crystal; system; method; final distance of the struck atom from its site [Å]
indium gallium zinc oxide; PKA on the O sublattice, layered, Ga/Zn ordered, cell edges b < a < c, bound to 1 Ga and 3 In, 182 atoms in the cell, 0 K, PKA direction [-1 0.49 -0.37] (60° from the nearest bond direction), aimed 0.8 Å wide of the Zn atom 3.7 Å ahead, one 20.6 eV recoil trajectory; r2SCAN molecular dynamics; 2.6